DFT results

Calculations on LiAlO2 (I41/amd) (ion: Li, by: vacancy) with the learned potential PET-MAD (on structures that it relaxed and DFT didn't) yield a MLIP energy barrier for lithium migration via the vacancy mechanism of 1.03 eV and an activation energy for lithium migration in all three dimensions by the vacancy mechanism, from a machine-learned interatomic potential of 1.03 eV. With the learned potential PET-OMat (on structures that it relaxed and DFT didn't), we obtain for LiNiAsO4 (Imma, No. 74) (ion: Li, by: vacancy) a MLIP energy barrier for lithium migration via the vacancy mechanism of 0.30 eV and an activation energy for lithium migration in all three dimensions by the vacancy mechanism, from a machine-learned interatomic potential of 3.01 eV. Calculations on lithium monouranate (Li2UO4) (C2/m, No. 12) (ion: Li, by: vacancy) with the learned potential PET-OMat (on structures that it relaxed and DFT didn't) yield a MLIP energy barrier for lithium migration via the vacancy mechanism of 0.47 eV and an activation energy for lithium migration in all three dimensions by the vacancy mechanism, from a machine-learned interatomic potential of 0.88 eV. Calculations on lithium metagallate (LiGaO2) (I-42d, No. 122) (ion: Li, by: vacancy) with the learned potential PET-MAD (on structures that it relaxed and DFT didn't) yield a MLIP energy barrier for lithium migration via the vacancy mechanism of 0.77 eV and an activation energy for lithium migration in all three dimensions by the vacancy mechanism, from a machine-learned interatomic potential of 0.77 eV. With a learned potential (on structures that it relaxed and DFT didn't), we obtain for lithium tetrathioantimonate (Li3SbS4) (I-42m, No. 121) (ion: Li, by: vacancy, directions: 1) a MLIP energy barrier for lithium migration via the vacancy mechanism of 0.36 eV. With the learned potential PET-OMat (on structures that it relaxed and DFT didn't), we obtain for LiCuFe2S4 (P-1, No. 2) (ion: Li, by: vacancy) a MLIP energy barrier for lithium migration via the vacancy mechanism of 0.42 eV.